Simulation summary

| Formula | Space group | Case | Theory | Remark | Ionization potential [eV] |
|---|---|---|---|---|---|
| ordered Sc0.5In0.5N | Pmc21, No. 26 | (010) surface plane, 6.1 Å film | DFT-HSE06 | - | 5.77 |
| Mg2Sc2MnS6 | - | slab model of the (110) surface, about 10 Å thick (on the ordered crystal's own axes) | HISS | - | 6.23 |
| CsAgCdTe2 | I-4m2, No. 119 | (100) surface plane, 6.8 Å film | DFT-r2SCAN | - | 3.74 |
| Ag2ZrCl6 | R-3, No. 148 | (11-20) surface plane, 9.9 Å film | DFT-PBEsol | - | 6.92 |
| LaH2I | R-3m, No. 166 | atomically thin sheet, 2 layers | HSEsol | - | 6.45 |
| Cs2LiFeCl6 | Fm-3m | (110) surface, 7.1 Å film | HSE12s | not the ground state | 7.89 |
| Cd2HgZn2Se5 | R3m | (11-20) surface, 8.3 Å film | SG4 | - | 5.50 |
| CsKNaP | P-3m1 | (10-10) surface, 4.5 Å film | DFT-HSE06 | - | 1.86 |
| InAl4As3Sb2 | Cm, No. 8 | (010) surface plane, 8.4 Å film | MS-B86bl | - | 5.15 |
| Hg2ZnSTe2 | I-4m2, No. 119 | (100) surface plane, 10.9 Å film | r2SCAN+D3(BJ)-ATM | - | 5.19 |
| BeZnS2 | - | slab model of the (11-20) surface, about 7 Å thick ({110} on the underlying cubic axes), with Se for the outermost S | r2SCAN+rVV10 | - | 6.46 |
| Sn2InSbTe5 | P21, No. 4 | atomically thin sheet, 2 layers | r2SCAN+rVV10 | - | 4.61 |